According to r²SCAN, the (0001) surface of rhombohedral EuOF (12.8 Å film) has a surface energy per unit area of 1.05 J/m².
At the mBEEF level, HfZr6Ti5Fe2Se4 [Cm] (remark: doubtful: it includes the strain energy of another functional's geometry) shows a ΔH_f of -0.60 eV atom⁻¹.
According to DFT-LDA, the (110) surface of RhPdZnGa [P4mm] (12.9 Å film) has an electron work function of 5.12 eV.
According to r²SCAN, Li3Hg2In3Se6S2 [P1] has a calculated bandgap of 1.39 eV.